Calculations on Cs1 Rb2 Te4 V1 (space group Pnma) (temperature: 300, mass of: Rb, mass: 132.9) with Boltzmann equation in r²SCAN+rVV10, with Rb's mass set to 132.9 yield a share of the lattice thermal conductivity that is tunnelling between modes at 300 K by the Boltzmann equation in r2SCAN, with one element's mass changed of 40.00 %, a share of the heat-carrying phonons' scattering that is by four-phonon collisions at 300 K by the Boltzmann equation in r2SCAN, with one element's mass changed of 14.0 %, a free path beyond which half of the heat is carried at 300 K by the Boltzmann equation in r2SCAN, with one element's mass changed of 10.0 nm, a lattice thermal conductivity along a at 300 K by the Boltzmann equation in r2SCAN, with one element's mass changed of 0.25 W/(m K), a lattice thermal conductivity along b at 300 K by the Boltzmann equation in r2SCAN, with one element's mass changed of 0.27 W/(m K) and a lattice thermal conductivity along c at 300 K by the Boltzmann equation in r2SCAN, with one element's mass changed of 0.26 W/(m K).

Calculations on Cs2Cd3Te4 (space group Ibam) (temperature: 300, mass of: Cs, mass: 39.0) with Boltzmann equation in r²SCAN+rVV10, with Cs's mass set to 39 yield a share of the lattice thermal conductivity that is tunnelling between modes at 300 K by the Boltzmann equation in r2SCAN, with one element's mass changed of 17.00 %, a share of the heat-carrying phonons' scattering that is by four-phonon collisions at 300 K by the Boltzmann equation in r2SCAN, with one element's mass changed of 11.0 %, a free path beyond which half of the heat is carried at 300 K by the Boltzmann equation in r2SCAN, with one element's mass changed of 17.3 nm, a lattice thermal conductivity along a at 300 K by the Boltzmann equation in r2SCAN, with one element's mass changed of 0.66 W/(m K), a lattice thermal conductivity along b at 300 K by the Boltzmann equation in r2SCAN, with one element's mass changed of 0.72 W/(m K) and a lattice thermal conductivity along c at 300 K by the Boltzmann equation in r2SCAN, with one element's mass changed of 0.48 W/(m K).